Compound, System, Functional, Remark, Result
RuAl(110) (clean surface), "surface Al atom (bonded to 6 Ru and 4 Al, and to Ru of the adsorbate; level with the adsorbate-free surface's top heavy atom; one of 2 alike) beside reacted RuCp2 (split into C10H9Ru (on Al and Ru) and H (on Ru)), adsorbed at an areal density of 1.00/nm²", r2SCAN ΔSCF on r2SCAN+rVV10 geometries, "its lab check passed, but had no case like this; other products may be lower", core-level Al 2p3/2 binding-energy shift (relative to the substrate's own line) 0.40 eV; initial-state part of the Al 2p3/2 shift (relative to the substrate's own line) 0.48 eV; final-state (screening) part of the Al 2p3/2 shift (relative to the substrate's own line) -0.08 eV
NiAl(110) (clean surface), "surface Al atom (bonded to 6 Ni and 2 Al, and to F of the adsorbate; 0.2 Å above the adsorbate-free surface's top heavy atom; one of 2 alike) beside intact adsorbed TaF5, adsorbed at an areal density of 1.08/nm²", RPBE ΔSCF on r2SCAN+rVV10 geometries, "its lab check passed, but had no case like this", core-level Al 2p3/2 binding-energy shift (relative to the substrate's own line) 0.51 eV
"β-Si₃N₄(0001) (6.0 NH₂/nm², 6.0 NH/nm²)", "Al atom (in CH3AlCl; bonded to C and Cl, and to 3 N of the surface) of the adsorbed product of the step N-H* + AlMe2Cl → N-AlMeCl* + CH4, adsorbed at an areal density of 0.67/nm²", HSE06 ΔSCF on r2SCAN+rVV10 geometries, not checked against measurements; the product may have lower forms, core-level Al 2p3/2 binding-energy shift (relative to Al bonded to 2 C and Cl in gaseous AlMe2Cl) -2.91 eV
hydroxyl-terminated α-Al₂O₃(0001) at a bridging OH coverage of 15.3 nm⁻², "surface Al atom (bonded to 5 O; 1.4 Å below the adsorbate-free surface's top heavy atom) beside the adsorbed product of the step O-H* + MoF6 → O-MoF5* + HF, adsorbed at an areal density of 0.73/nm²", PBEsol ΔSCF on r2SCAN+rVV10 geometries, "its lab check passed, but had no case like this; the product may have lower forms", core-level Al 2p3/2 binding-energy shift (relative to the substrate's own line) 0.57 eV
α-cristobalite SiO2(101) with 4.9 single silanols per nm², "Al atom (bonded to 3 O, and to O of the surface) of intact adsorbed Al(OiPr)3, coverage 0.61 per nm²", HSE06 ΔSCF on r2SCAN+rVV10 geometries, not checked against measurements, core-level Al 2p3/2 binding-energy shift (relative to Al bonded to 3 O in gaseous Al(OiPr)3) -0.43 eV
gaseous trimethylaluminium dimer (Al2Me6), "Al atom (bonded to 4 C; one of 2 alike), isolated molecule", HSE06 ΔSCF on r2SCAN+rVV10 geometries, "its lab check passed, but lacked some of these elements", core-level Al 2p3/2 binding-energy shift (relative to Al bonded to 3 Cl in gaseous AlCl3) -3.73 eV
gaseous tris(dimethylamido)aluminium dimer ([Al(NMe2)3]2), "Al atom (bonded to 4 N; one of 2 alike), molecule in vacuo", r2SCAN ΔSCF on r2SCAN+rVV10 geometries, "its lab check passed, but lacked some of these elements", core-level Al 2p3/2 binding-energy shift (relative to Al bonded to 3 Cl in gaseous AlCl3) -4.27 eV; initial-state part of the Al 2p3/2 shift (relative to Al bonded to 3 Cl in gaseous AlCl3) -3.77 eV; final-state (screening) part of the Al 2p3/2 shift (relative to Al bonded to 3 Cl in gaseous AlCl3) -0.50 eV
"AlN(101̄0) fully covered with Al-NH₂ and N-H groups (one NH₂ per top Al, one H per top N)", "Al atom (in C2H7AlN; bonded to N and C, and to 2 N of the surface) of the adsorbed product of the step N-AlEt2* + NH3 → N-AlEt(NH2)* + C2H6 (earlier: AlEt3 monomer binds at N-H and loses Et as C2H6), adsorbed at an areal density of 1.08/nm²", HSE06 ΔSCF on r2SCAN+rVV10 geometries, "its lab check passed, but had no case like this; the product may have lower forms", core-level Al 2p3/2 binding-energy shift (relative to the substrate's own line) -0.19 eV
gaseous fluorodimethylaluminium (AlMe2F), "Al atom (bonded to F and 2 C), molecule in vacuo", HSE06 ΔSCF on r2SCAN+rVV10 geometries, "its lab check passed, but lacked some of these elements", core-level Al 2p3/2 binding-energy shift (relative to Al bonded to 3 Cl in gaseous AlCl3) -2.18 eV
"Si(100)-(2×1), with one NH2 and one H on each dimer, and every NH2 on the same side of the row", "Al atom (bonded to 3 Cl, and to N of the surface) of intact adsorbed AlCl3, coverage 0.85 per nm²", r2SCAN ΔSCF on r2SCAN+rVV10 geometries, not checked against measurements, core-level Al 2p3/2 binding-energy shift (relative to Al bonded to 3 Cl in gaseous AlCl3) -3.47 eV; initial-state part of the Al 2p3/2 shift (relative to Al bonded to 3 Cl in gaseous AlCl3) -1.96 eV; final-state (screening) part of the Al 2p3/2 shift (relative to Al bonded to 3 Cl in gaseous AlCl3) -1.51 eV
non-crystalline InGaZnO₄ carrying 6.9 OH per nm² of surface, "Al atom (in CH4AlO; bonded to O and C, and to 2 O of the surface) of the adsorbed product of the step O-AlMe2* + H2O → O-AlMe(OH)* + CH4 (earlier: AlMe3 monomer binds at O-H and loses Me as CH4), adsorbed at an areal density of 0.86/nm²", PBEsol ΔSCF on r2SCAN+rVV10 geometries, "not checked against measurements; one small patch, and a learned potential made the glass; the surface is metastable, as it has a lower form; the product may have lower forms", core-level Al 2p3/2 binding-energy shift (relative to Al bonded to 3 C in gaseous AlMe3) -1.55 eV